Calculated properties

Calculations on BaCl<sub>2</sub> (space group #62) ((001)-plane biaxial strain: -3.6%, cell clamped out of plane) with GGA-PBEsol yield a strain energy of 19.34 meV/atom and a mean in-plane normal stress in the tension-positive convention of -3.235 GPa.

With r2SCAN+rVV10, we obtain for Ga<sub>2</sub>CS (space group #160) a harmonic average of the effective mass of holes over crystal directions of 0.310 m₀.

Calculations on Pb<sub>3</sub>Sc<sub>2</sub>O<sub>5</sub>F<sub>2</sub> (space group #139) with SevenNet-l3i5 (machine-learned potential) yield an elastic constant C<sub>44</sub> of 12.92 GPa.

With rVV10, we obtain for CrCl<sub>3</sub> (space group #148) (same cell size and shape as CrBr<sub>3</sub>) an average nearest-neighbor distance ⟨d<sub>NN</sub>⟩ of 2.415 Å and an average distance from the Cl site to its 2 nearest neighbors of 2.415 Å.

Calculations on GeSiO<sub>4</sub> (space group #82) with revTPSS yield a calculated band-gap energy of 5.18 eV.

With WC, we obtain for SnBiSbSe<sub>4</sub> (space group #160) (-2% uniaxial deformation along [0001]) a DOS within ~0.2 eV of E<sub>F</sub> of 0.347 states/eV per atom.

Calculations on Al<sub>3</sub>Ta<sub>3</sub>N<sub>8</sub> (space group #6) with SevenNet-l3i5 (machine-learned potential) yield a lowest q = 0 optical phonon frequency ν<sub>opt</sub> (minus sign if imaginary) of 67.83 cm-1.

With GGA-PBE, we obtain for Pb<sub>2</sub>CGe (space group #156) a ΔH<sub>f</sub> of 1.00 eV/atom.

Calculations on Cd<sub>4</sub>ZnS<sub>2</sub>Te<sub>3</sub> (space group #160) with GGA-PBE yield a volume per atom of 30.6 Å^3/atom.

Calculations on In<sub>3</sub>ScAl<sub>2</sub>N<sub>6</sub> (space group #8) with GGA-PBE yield a volume per atom of 13.9 Å^3/atom.

Calculations on In<sub>2</sub>GaPAs<sub>2</sub> (space group #156) with GGA-PBEsol yield a volume per atom of 25.4 Å^3/atom.

With GGA-PBEsol, we obtain for In<sub>2</sub>GaAlO<sub>6</sub> (space group #146) (+1.5% (11-20) biaxial strain) a calculated smallest direct gap of 2.017 eV.